Calculated properties

HSE06 run on BeAlGaTe3Se (P1) finished: mean distance from Ga to its 4 nearest neighbours = 2.595 Å
HSE12 run on Ag3SbO4 (P-43n), +2% uniaxial strain along [110], other dimensions held finished: energy relative to the unstrained cell = 1.466 meV/atom, uniaxial stress, positive in tension = 1.368 GPa